Calculated properties

Within LDA on r²SCAN+rVV10 geometries, a short-circuited Ru(0001)/Hf0.5Zr0.5O2(111)/Ru(0001) capacitor with a polar Pca2_1 film (6 cation planes thick, ordered alloy, hcp Ru strained to fit the film, abrupt single-domain model, polarization counted from cubic fluorite, with Mg in place of all the outermost cations and 1 O removed for each outermost cation at its top interface, polarized toward the top interface) (remark: not checked against measurements) is found to have a change in electron barrier height at the top interface relative to the stoichiometric interface of 0.23 eV.